DFT results

Al1 In1 O3 (R3c, #161) by PBE → shear modulus (Hill average) 94.39 GPa, Young's modulus (Hill average) 238.4 GPa, elastic constant C11 351.5 GPa, elastic constant C12 142.8 GPa, elastic constant C13 81.35 GPa
Mo3 Re1 S4 Se4 (Pm, #6), +2.4% biaxial strain parallel to (001) by PBE+D3(BJ) → density of states within about 0.4 eV of the Fermi level 0.269 states/eV per atom, energy relative to the unstrained cell 12.37 meV/atom, mean in-plane stress, positive in tension 4.296 GPa
Bi2 Eu5 P2 (Cmce, #64) by PBE+U → lattice constant a 16.46 Å, lattice constant b 8.341 Å, lattice constant c 8.397 Å
C1 N1 Ta1 W1 (R3m, #160), under uniaxial strain of +3% in the [0001] direction by PBE → density of states within about 0.2 eV of the Fermi level 0.298 states/eV per atom, mean Fermi velocity 6.786 10⁵ m/s
Ge2 Hf1 O8 Zr1 (I-4m2, #119) by SevenNet-l3i5 (machine-learned potential) → shear modulus (Hill average) 83.45 GPa, Young's modulus (Hill average) 219.3 GPa, elastic constant C11 344.6 GPa, elastic constant C12 74.64 GPa, elastic constant C13 134.5 GPa, elastic constant C33 421.2 GPa
Ag3 In1 Li4 S4 (P-43m, #215) by PBEsol → electron effective mass 0.66 electron masses
4H-Si by HSE06 → calculated band gap 1.19 eV; vs experimental value: Si (phase not stated): band gap 1.12 eV (indirect, intrinsic)
LaYSc2O6 (I-42m), +1.5% biaxial strain in the (110) plane by MACE-MPA-0 (machine-learned potential) → volume 13.3 Å³ per atom
Co3 Fe2 Ni3 (Pmmm, #47), +1.5% biaxial strain parallel to (001) by PBE → density of states within about 0.2 eV of the Fermi level 0.824 states/eV per atom, spin polarisation near the Fermi level -57.19 %, largest spin moment on one atom 2.684 μB
Ru5 Ti3 (Im-3m, #229) by r2SCAN → density of states within about 0.2 eV of the Fermi level 0.715 states/eV per atom, spin polarisation near the Fermi level -16.69 %, largest spin moment on one atom 1.401 μB
Ir1 Ni1 Si2 Ti2 (P2<sub>1</sub>/m, #11) by WC (remark: doubtful: it includes the strain energy of another functional's geometry) → formation energy -0.93 eV per atom
C5 Si5 Sn1 Zr1 (P3, #143) by LDA → calculated band gap 0.00 eV
Hf1 S1 Se1 (R3m, #160) by PBE+D3(BJ) (remark: doubtful: the gap is so narrow that the bands may be crossed or inverted) → calculated band gap 0.13 eV
Ba2 O6 Ti1 Zr1 (P4/mmm, #123), at 8 gigapascals by BLYP → calculated smallest direct gap 2.140 eV
S2 Se1 Zn3 (P3m1, #156), P3m1 site ordering, fraction of unlike pairs = 17% by WC → formation energy -0.73 eV per atom
LiS (P63/mmc) by r2SCAN → calculated smallest direct gap 1.422 eV